Calculated properties

compound	space group	method	bulk modulus K [GPa]
BaAg2AlSn	Imm2, no. 44	DFT (PBEsol)	57
FrK2TaO4	I-42m, no. 121	HISS	32
AlSnO3	P-31m, no. 162	DFT (PBEsol)	109
AgCuHgSnS4	I-4, no. 82	DFT (PBEsol)	68
YAg2Ga2	I4/mmm, no. 139	PET-MAD-S 1.6 (machine-learned potential)	91
Al4Se3SH4	P1	rVV10	18
Li2SrTiO4	I-42m, no. 121	DFT (PBEsol)	85
Cd8S6TeSe	Pm, no. 6	DFT (PBEsol)	57
In4AlP4Sb	R3m, no. 160	PET-OMat-S (machine-learned potential)	56
YPt2Pd	P4/mmm, no. 123	hybrid DFT (HSE06)	166
PdCu4Sn	F-43m, no. 216	DFT (PBEsol)	146
Sr5Se4Te	I4/m, no. 87	DFT (PBEsol)	43